Computed values

r2SCAN meta-GGA run on Nb6AuAl [Pm-3] finished: real dielectric function ε_1(633 nm) = -9.5, imaginary part of the dielectric constant at a wavelength of 633 nm = 30